{"formula": "the gas-phase oxidative addition MoCp(CO)(NO) + SiH2Cl2 → Mo(SiH2Cl)CpCl(CO)(NO)", "xc": "transition-state theory with Eckart tunneling on r2SCAN-D4//ωB97X-D3(BJ) (ωB97X-V for some structures)", "remark": "the same calculation in ωB97M-V missed its lab check on rates; overstated, as the saddle lies below the reactants; may be far slower at low pressure", "log10(k_∞/cm³ molecule⁻¹ s⁻¹) at 100 °C": -9.6, "log10(k_∞/cm³ molecule⁻¹ s⁻¹) at 200 °C": -9.7, "log10(k_∞/cm³ molecule⁻¹ s⁻¹) at 300 °C": -10.3, "log10(k_∞/cm³ molecule⁻¹ s⁻¹) at 400 °C": -11.1}
{"formula": "pre-reaction complex of the gas-phase ligand exchange Nb(CH3)3Cl2 + SiH2Cl2 → Nb(CH3)2Cl3 + SiH2ClCH3", "case": "spin-zero state", "xc": "ωB97X-D3(BJ)", "Si–C separation for the bond created by the reaction [Å]": 4.15, "Mayer bond order (MBO) of the Si–C bond created during the reaction": 0.00}
{"formula": "TiN(111), with a full layer of O in the places of the next N, and H on one O in three", "case": "reaction OH* + AcOH → OAc* + H2O (AcOH = acetic acid), 0.93 nm² cell", "xc": "optB88-vdW//r2SCAN+rVV10", "remark": "not checked against measurements", "energy of the adsorbed products relative to the separated reactants [eV]": -0.67, "E(separated products) − E(separated reactants) [eV]": 0.11, "desorption energy E_des of the gas-phase product [eV]": 0.77}
{"formula": "an O vacancy with added H near the interface of amorphous HfO2 on amorphous In3GaZn2O8", "case": "5.1 Å into the amorphous HfO2 from interface 1", "xc": "HISS", "remark": "one site in one model; the defect moves or rebonds away from this site; a lower structure may be missing; the passivant doesn't stay bonded at the defect; not checked against measurements", "E_reaction (passivation, H2 reservoir) at E_F = E_midgap of amorphous In3GaZn2O8, negative for exothermic [eV]": -1.50}
{"formula": "tmm adsorbed on Ru(0001)", "case": "tmm: trimethylenemethane", "xc": "rev-vdW-DF2", "net Bader charge of the adsorbate [e]": -0.40, "ΔWF on adsorption, 1.02 nm² per adsorbate [eV]": -0.58, "upper end of the adsorbate's harmonic vibrational spectrum [1/cm]": 3047}
{"formula": "amorphous indium gallium zinc oxide with an atomic ratio of In:Ga:Zn = 1:3:6", "case": "O atom (bonded to 1 In, 1 Ga and 1 Zn; 3.00 Å from the defect) at interstitial H (charge -1; as a hydroxyl; nearest metals Ga at 2.4 Å, Zn at 2.6 Å, In at 2.7 Å, In at 2.7 Å and Zn at 3.0 Å)", "xc": "LAK on r2SCAN geometries", "remark": "such values missed their lab check; a learned potential made the glass; metals trap two of the electrons, and in HSE06 such forms are almost never as stable as charge +1", "¹⁷O QCC (C_Q) [MHz]": 2.20}
{"formula": "Si", "case": "H interstitial next to a substitutional Pd impurity, charge 0, spin 1/2, about C1 symmetry, nucleus: Pd with 1 H at 1.66 Å and 4 Si at 2.33 to 2.44 Å, part of the defect, 2.41 Å from the atom with the most spin", "xc": "PBEsol on HSE06 geometries", "atomic spin population (Voronoi partitioning) [electrons]": 0.155}
{"formula": "amorphous InGaZnO4 surface bearing 6.9 OH groups per nm²", "case": "reaction O-H* + Hf(NMe2)4 → O-Hf(NMe2)3* + HNMe2 (first ligand exchange), 1.16 nm² surface cell", "xc": "HSE06-D3(BJ)//r2SCAN+rVV10", "remark": "r2SCAN+rVV10 missed its lab check on barriers; a barrierless path may exist; a higher saddle may lie on the way; a lower path may exist; one patch of a glass that a learned potential made", "ΔE_TS with reactants at infinite separation as reference [eV]": -1.43, "reverse barrier from the adsorbed products [eV]": 1.10, "overall reaction barrier, maximum energy rise from any state to a subsequent state, including product desorption [eV]": 0.86}
{"formula": "clean TiC(100) surface with an adsorbed Ta_4 cluster", "case": "lowest-energy isomer identified, without surface reaction", "xc": "RPBE", "remark": "the same calculation in r2SCAN+rVV10 missed its lab check", "energy gain per atom on clustering of isolated adatoms (positive if clustering is favorable) [eV]": 0.96, "E/atom above the bulk metal [eV]": 1.50, "average binding energy per atom of the supported cluster, free-atom reference (positive = bound) [eV]": 5.98, "splitting energy into 2-atom + 2-atom adsorbed clusters [eV]": 2.59}
{"formula": "gaseous IrCp(CO)(PH3)", "case": "name: carbonyl(cyclopentadienyl)(phosphine)iridium", "xc": "PBE0-D3(BJ)//ωB97X-D3(BJ)", "remark": "not checked against measurements; the ion is at best metastable", "E(neutral) − E(anion) at the anion's equilibrium geometry [eV]": 1.04}
{"formula": "pristine Ru(0001) compared to a-SiO2 with a surface OH density of 4.1 per nm²", "case": "initial uptake of tris(tert-butoxy)(hydroxy)silane with no inhibitor, precursor pressure of 10 Pa", "xc": "transition-state theory on optB88-vdW//r2SCAN+rVV10 (no better than guessing on published processes)", "remark": "r2SCAN+rVV10 missed its lab check on sticking probabilities; first steps on ideal surfaces, not a film's selectivity; one patch of a glass that a learned potential made; the slab has a lower form; this approach missed its lab check on selectivity", "log10 of the ratio of the uptake rate on Ru(0001) to that on SiO2 at 150 °C": 0.0}
{"formula": "subsurface interstitial H under the Ru/Si-terminated CsCl-type RuSi(110) surface", "case": "7 H* per cell, areal density 9.6 nm⁻², weakest-binding one moved to its minimum-energy site 2.15–4.3 Å under the surface, other H* staying adsorbed", "xc": "RPBE on rescaled rev-vdW-DF2 geometries", "remark": "the same calculation in rev-vdW-DF2 missed its lab check on pure metals", "energy relative to adsorbed H [eV]": 1.58}
{"formula": "lanthanum-doped Al0.67Sc0.33N, hexagonal BN-like polymorph with planarity enforced, 16.7% cation-site doping", "case": "pinned to the wurtzite polymorph's (0001) surface mesh, biaxial in-plane strain of 0%, cation disorder from a single Al24Sc16La8N48 SQS", "xc": "r²SCAN", "remark": "not checked against measurements", "a lattice parameter [Å]": 3.423, "c [Å]": 4.918}
{"formula": "one added water molecule (whole or as two hydroxyls) in amorphous Ga-Zn oxide (Ga:Zn = 5:1)", "case": "at a site beside a void where it rests at charge 0 as two hydroxyls, with O bonded to Ga at 1.97 Å, Ga at 2.08 Å, Ga at 2.11 Å, and O bonded to Ga at 1.86 Å, Ga at 2.15 Å, Fermi level at the conduction band minimum, against water vapour", "xc": "HSE06 (relaxed in HSE06)", "remark": "a learned potential made the glass; not checked against measurements, and a related check on crystals missed; without dispersion; one site in one model", "formation energy in charge state 0 [eV]": -0.16}
{"formula": "vapor-phase ligand-transfer reaction Ir(acac)(CO)2 + SiH2Cl2 → IrH(CO)2 + SiHCl2OC(CH3)(CHC(CH3)(O))", "case": "acac: acetylacetonate", "xc": "ωB97M-V//ωB97X-D3(BJ)", "remark": "not checked against measurements", "enthalpy change of the reaction at 298 K [kJ mol⁻¹]": 107.5, "reaction free energy ΔG at 100 °C and 1 bar [kJ mol⁻¹]": 97.5, "reaction free energy ΔG at 200 °C and 1 bar [kJ mol⁻¹]": 94.5, "reaction free energy ΔG at 300 °C and 1 bar [kJ mol⁻¹]": 91.3, "reaction free energy ΔG at 400 °C and 1 bar [kJ mol⁻¹]": 88.1}
{"formula": "hydroxylated m-HfO2(001) with 7.6 bridging OH/nm²", "case": "gain peak (mostly the antisymmetric C-H stretch of CH3 bonded to Si) in the infrared difference spectrum (after less before, reacting groups only, field normal to the surface, 20 cm-1 line width) of the step O-H* + SiMe3(NMe2) → O-SiMe3* + HNMe2, cell area 1.1 nm²", "xc": "r2SCAN+rVV10", "remark": "not checked against measurements; the product may have lower forms", "increase in I_IR per cell, reported as one line of the same peak amplitude [km/mol]": 17}
{"formula": "second intermediate in the aqueous cleavage of the Si-F bond of Si(OSiH3)3-F (a cluster model of fluorinated SiO2) by water (helped by NH4⁺)", "case": "3 further explicit waters, etchant at 1 mol/L, associative path; at this point: adduct", "xc": "B3LYP-D4/C-PCM", "length of the Si–F bond to the leaving group [Å]": 1.750}
{"formula": "Ga2O3 in the amorphous state", "case": "Ga atom (bonded to 4 O; 3.86 Å from the defect) at an O vacancy holding two H (charge +2; as one H on metal and a hydroxyl; the missing O was bonded to 4 Ga; nearest metals Ga at 1.8 Å, Ga at 2.1 Å, Ga at 2.2 Å, Ga at 2.4 Å and Ga at 3.3 Å)", "xc": "LAK on r2SCAN geometries", "remark": "such values missed their lab check; a learned potential made the glass", "NQCC C_Q for Ga-71 [MHz]": 11.8}
{"formula": "reaction Ir(MeCp)(chd)(g) → Ir(s) + 33/4 C(s) + 15/4 CH4(g)", "case": "chd: 1,3-cyclohexadiene", "xc": "RPBE//rev-vdW-DF2", "remark": "this method missed its lab check, putting depositions too far uphill", "ΔE_elec of reaction [eV]": -4.45, "reaction free energy at 200 °C with each gas at 1 bar [eV]": -6.23, "reaction free energy at 300 °C with each gas at 1 bar [eV]": -6.56, "reaction free energy at 400 °C with each gas at 1 bar [eV]": -6.87}
{"formula": "α-quartz GeO2", "sg": "P3_121", "case": "F-for-O substitution, charge +1, atom: Ge with 3 O at 1.71 to 1.72 Å and 1 F at 1.92 Å, 1.9 Å from the defect", "xc": "r²SCAN", "ground-state Bader charge of Ge [e]": 2.51, "Ge Bader charge variation ΔQ with respect to the perfect lattice [e]": -0.01}
{"formula": "pristine RuAl (110) facet", "case": "Cl atom (bonded to Si, and to Ru of the surface; one of 2 alike) of intact adsorbed SiMeCl3, θ = 1.00 nm⁻²", "xc": "r2SCAN on r2SCAN+rVV10 geometries", "remark": "at best metastable, as a reacted form is lower", "ground-state Bader charge of Cl [e]": -0.74, "final-state partial charge on Cl from Bader analysis, including the charge of the core hole [e]": -0.15, "number of electrons gained by the adsorbate on core-hole formation from Bader analysis, which overestimates the charge transfer": 0.46}
{"formula": "gaseous CuCp(thf)⁻", "case": "doublet, in loosely held pieces, anion of: (cyclopentadienyl)(tetrahydrofuran)copper", "xc": "ωB97X-D3(BJ)", "remark": "the ion is at best metastable", "ZPE correction [eV]": 5.446}
{"formula": "free pair of neutral strontium and hafnium atoms", "case": "lowest electronic state found, unrestricted calculation", "xc": "scalar-relativistic r2SCAN", "twice the total spin projection (2S_z) at 0.35 Å": 2, "twice the total spin projection (2S_z) at 0.4 Å": 2, "twice the total spin projection (2S_z) at 0.45 Å": 2, "twice the total spin projection (2S_z) at 0.5 Å": 2, "twice the total spin projection (2S_z) at 0.6 Å": 2, "twice the total spin projection (2S_z) at 0.7 Å": 2}
{"formula": "F-decorated Si dangling-bond defect (two Si-Si back bonds, one Si-O back bond) close to the Si(001)-HfO2 interface", "case": "top interface HfO2/Si(001), no. 1, 0.5 Å on the Si side", "xc": "HISS", "remark": "one site in one model; the site was built around H, so may be tight; a lower structure may be missing; not checked against measurements", "passivation reaction energy referenced to molecular F2 (E_F at Si mid-gap, negative = exothermic) [eV]": -5.57, "HF passivation energy E_pass with 1/2 H2 evolved (E_F = E_v + E_g/2 of Si, exothermic if negative) [eV]": -2.53}
{"formula": "gaseous AlMe3(NMe3)", "case": "name: trimethyl(trimethylamine)aluminium", "xc": "binary-encounter-Bethe (BEB) theory on Hartree-Fock orbitals with an ωB97M-V threshold", "remark": "not checked against measurements", "total electron-impact ionization cross section Q_ion(70 eV) [Å²]": 22.8, "total electron-impact ionization cross section Q_ion(100 eV) [Å²]": 22.0, "total electron-impact ionization cross section Q_ion(200 eV) [Å²]": 17.2, "total electron-impact ionization cross section Q_ion(500 eV) [Å²]": 9.96, "total electron-impact ionization cross section Q_ion(1000 eV) [Å²]": 6.00}
{"formula": "Cl substituting for Si at the Σ9 (221)[1-10] symmetric tilt grain boundary in fluorite CoSi2", "case": "A = 1.27 nm² per solute", "xc": "RPBE", "remark": "not checked against measurements", "Rice-Wang change in work of separation per solute atom, solute at its most stable site on either fracture surface (negative if embrittling) [eV]": -2.62}
{"formula": "OSG (SiCOH) with one methyl group per three Si atoms (modeled as Si30C10O55H30)", "case": "one NO molecule", "xc": "transition-state theory on r2SCAN on r2SCAN+rVV10 geometries", "remark": "not checked against measurements; the glass is a bond-switching model; the search can miss sites where the gas takes an electron or reacts; uncertain by an order of magnitude or more; a real film may be far more permeable; in some cells the gas only turns or shifts at the saddle, or the top is approximate, as no saddle converged, or the barrier is only a lower bound for its path", "log10 permeability in mol/(m s Pa) at 25 °C (dilute-gas limit, median of 5 cells)": -23.9, "log10 permeability in mol/(m s Pa) at 200 °C (dilute-gas limit, median of 5 cells)": -20.6, "log10 permeability in mol/(m s Pa) at 400 °C (dilute-gas limit, median of 5 cells)": -18.8}
{"formula": "L12 LuAl3", "xc": "RPBE + Boltzmann transport", "remark": "the same calculation in r2SCAN missed its lab check", "electron mean free path λ at 295 K, from the ρλ product and the phonon-limited resistivity [nm]": 13.7, "current-weighted electron MFP at 295 K [nm]": 15.0}
{"formula": "aqueous complexation reaction [In(H2O)6]³⁺ + H2P2O7²⁻ = [In(H2P2O7)(H2O)5]⁺ + H2O", "case": "ligand, in any protonation state: pyrophosphate", "xc": "LC-ωPBE-D3(BJ)/SMD//B3LYP-D4 with no outer waters", "remark": "the same calculation in ωB97M-V/SMD missed its lab check; the method's mean absolute error on like measurements is 8.8 log units", "log₁₀ K_bind (25 °C)": 18.2}
{"formula": "polar orthorhombic (Pca21) Hf0.5Zr0.5O2 with Si on 6.25% of the cation sites", "case": "stress-free, one quasi-random Hf15Zr15Si2O64 cell, uniform polarization reversal through the tetragonal structure", "xc": "DFT-LDA", "remark": "the same calculation in r2SCAN+rVV10 missed its lab check; the tetragonal structure is distorted; real films switch at far lower fields", "intrinsic coercive field for forward switching, from the steepest slope of the energy path [MV/cm]": 24.2, "intrinsic E_c from the steepest slope of the path (backward) [MV/cm]": 10.0}
{"formula": "gaseous Ir(C5Me5)(C2H4)2", "case": "name: bis(ethylene)(pentamethylcyclopentadienyl)iridium", "xc": "ωB97M-V//ωB97X-D3(BJ)", "remark": "not checked against measurements; more diffuse functions might bind the anion more; the ion is at best metastable; a dipole-bound anion wouldn't show in this basis", "adiabatic EA [eV]": -0.80}
{"formula": "hydroxylated m-ZrO2(-111) with 4.5 bridging OH/nm²", "case": "tetrakis(dimethylamido)hafnium adsorbed on a full inhibitor layer of aniline (bound by aniline + OH* → C6H6N* + H2O; 2.3 per nm²), less one molecule per cell,, 1.33 nm² supercell", "xc": "transition-state theory on HSE06-D3(BJ)//r2SCAN+rVV10", "remark": "not checked against measurements; with estimated vibrations", "activation energy of non-dissociative desorption at 250 °C (Arrhenius) [eV]": 1.25, "log10 of the first-order rate constant for molecular desorption in s⁻¹ at 150 °C": 4.2, "log10 of the first-order rate constant for molecular desorption in s⁻¹ at 250 °C": 7.0, "log10 of the first-order rate constant for molecular desorption in s⁻¹ at 350 °C": 9.0}